Calculated properties

LAK ΔSCF on r²SCAN geometries run on a-InGaZnO4, O atom (neighbours Ga at 1.81 Å (which has 4 O), Ga at 1.82 Å (4 O), Zn at 1.96 Å (4 O)), defect-free, melt-quenched sample 3 (remark: not checked against measurements; a learned potential made the glass) finished: O 1s chemical shift in binding energy, referenced to the average of all O sites in the defect-free film = 0.28 eV